Calculations on orthorhombic Cs₂CuAuF₈ (Immm, #71) with r²SCAN+U yield a Vzz(Cs) of -5.83 ×10²¹ V/m², an EFG asymmetry (Cs) of 0.55, a magnitude of the Cs quadrupole coupling constant of 0.483 MHz, a highest Cs NQR frequency of 0.100 MHz, a Vzz(Cu) of -22.3 ×10²¹ V/m² and an EFG asymmetry (Cu) of 0.03. With r2SCAN meta-GGA, we obtain for hexagonal CaMg₃Cu₂ (P6/mmm, #191) a Vzz(Cu) of 1.65 ×10²¹ V/m², an EFG asymmetry (Cu) of 0.10, a magnitude of the Cu quadrupole coupling constant of 8.79 MHz and a highest Cu NQR frequency of 4.40 MHz. With r2SCAN meta-GGA, we obtain for tetragonal YNbGe (I4/mmm, #139) a Vzz(Y) of -2.12 ×10²¹ V/m², an EFG asymmetry (Y) of 0.00, a Vzz(Nb) of -1.46 ×10²¹ V/m², an EFG asymmetry (Nb) of 0.98, a magnitude of the Nb quadrupole coupling constant of 11.3 MHz and a highest Nb NQR frequency of 1.73 MHz. Calculations on tetragonal Ta₂NbRu (P4/mmm, #123) with r2SCAN meta-GGA yield a Vzz(Ta) of 5.97 ×10²¹ V/m², an EFG asymmetry (Ta) of 0.14, a magnitude of the Ta quadrupole coupling constant of 457 MHz, a highest Ta NQR frequency of 97.8 MHz, a Vzz(Nb) of -6.39 ×10²¹ V/m² and an EFG asymmetry (Nb) of 0.00. With r2SCAN meta-GGA, we obtain for orthorhombic VW (Imma, #74) a Vzz(V) of -1.00 ×10²¹ V/m², an EFG asymmetry (V) of 0.50, a magnitude of the V quadrupole coupling constant of 1.26 MHz, a highest V NQR frequency of 0.263 MHz, a Vzz(W) of 5.04 ×10²¹ V/m² and an EFG asymmetry (W) of 0.73. Calculations on tetragonal Zr₆PtZn (I4/mmm, #139) with r2SCAN meta-GGA yield a Vzz(Zn) of -4.92 ×10²¹ V/m², an EFG asymmetry (Zn) of 0.00, a magnitude of the Zn quadrupole coupling constant of 14.5 MHz and a highest Zn NQR frequency of 4.35 MHz. With r2SCAN meta-GGA, we obtain for triclinic MgSnP₂O₇ (P1̄, #2) a Vzz(Mg) of 1.19 ×10²¹ V/m², an EFG asymmetry (Mg) of 0.34, a magnitude of the Mg quadrupole coupling constant of 5.73 MHz, a highest Mg NQR frequency of 1.68 MHz, a Vzz(Sn) of -21.9 ×10²¹ V/m² and an EFG asymmetry (Sn) of 0.85. Calculations on tetragonal FrNa₂NbSe₄ (I4̄2m, #121) with r²SCAN+rVV10 yield a Vzz(Nb) of -2.12 ×10²¹ V/m², an EFG asymmetry (Nb) of 0.00, a magnitude of the Nb quadrupole coupling constant of 16.4 MHz, a highest Nb NQR frequency of 2.74 MHz, a Vzz(Se) of 1.79 ×10²¹ V/m² and an EFG asymmetry (Se) of 0.82.